Calculated properties

Cu4SiO4 (I-4m2) / HSE06 / calculated direct band gap 2.99 eV
cesium strontium trifluoride (P4/mbm) / HSE06 / calculated direct band gap 8.48 eV